hydroxylated monoclinic HfO2(-111), with 2.3 terminal OH and 2.3 bridging OH per nm², O atom (bonded to C and Hf, and to Hf of the surface; one of 2 alike) of intact adsorbed Hf(OtBu)4, coverage 0.57 per nm² by HSE06 ΔSCF on r2SCAN+rVV10 geometries (remark: its lab check passed, but had no case like this) => O 1s core ionization energy (relative to the vacuum level of the surface with no adsorbate, calibrated using one experimental peak) 536.02 eV, O 1s core-level shift with respect to the substrate line 0.82 eV
amorphous Al2O3 with 7.2 F atoms/nm², surface O atom (bonded to 3 Al; 2.4 Å below the adsorbate-free surface's top heavy atom) beside intact adsorbed MgCp2, coverage 0.90 per nm² by PBEsol ΔSCF on r2SCAN+rVV10 geometries (remark: its lab check passed, but had no case like this; one small patch, and a learned potential made the glass; the surface is metastable, as it has a lower form; partly dissociated, with a bond stretched by over 18%; a bond of the surface opens) => O 1s core ionization energy (relative to the vacuum level of the surface with no adsorbate, calibrated using one experimental peak) 537.70 eV, O 1s core-level shift with respect to the substrate line -0.04 eV
α-quartz SiO2(0001) surface at a geminal hydroxyl coverage of 9.7 nm⁻², O atom (in a molecule with no bond to the surface; bonded to C; accepting 2 H bonds from O) of intact adsorbed acetic acid, coverage 0.70 per nm² by HSE06 ΔSCF on r2SCAN+rVV10 geometries (remark: its lab check passed, but had no case like this) => O 1s core ionization energy (relative to the vacuum level of the surface with no adsorbate, calibrated using one experimental peak) 538.60 eV, O 1s core-level shift with respect to the substrate line 0.62 eV
hydroxylated (0001) slab of wurtzite ZnO (bridging OH: 5.6 nm⁻²), surface O atom (bonded to 2 Zn, and to In of the adsorbate; 0.1 Å above the adsorbate-free surface's top heavy atom) beside the adsorbed product of the step O-InMe(dmp)* + H2O → O-In(OH)(dmp)* + CH4 (earlier: InMe2(dmp) binds at O-H and loses Me as CH4; dmp = 3-dimethylaminopropyl), coverage 0.92 per nm² by PBEsol ΔSCF on r2SCAN+rVV10 geometries (remark: its lab check passed, but had no case like this; the slab has an unscreened polarization field; the slab's own field lowers the top's lines by roughly 0.2 eV against the substrate's; the product may have lower forms) => O 1s core ionization energy (relative to the vacuum level of the surface with no adsorbate, calibrated using one experimental peak) 532.64 eV, O 1s core-level shift with respect to the substrate line -0.88 eV
ZrO2(-111) (monoclinic, clean surface), surface O atom (bonded to W of the adsorbate; 2.3 Å above the adsorbate-free surface's top heavy atom) beside the adsorbed product of the step WF5* → WF4* + F* (earlier: WF6 dissociates at its bond to F), coverage 0.75 per nm² by PBEsol ΔSCF on r2SCAN+rVV10 geometries (remark: its lab check passed, but had no case like this; the product may have lower forms) => O 1s core ionization energy (relative to the vacuum level of the surface with no adsorbate, calibrated using one experimental peak) 536.64 eV, O 1s core-level shift with respect to the substrate line 1.30 eV